| Compound | Space group | Method | Electronic DOS in a window of about ±0.2 eV centered on the Fermi energy [states/eV per atom] |
|---|---|---|---|
| YZn2Ge2 | Cmcm, orthorhombic | DFT-PBEsol | 0.293 |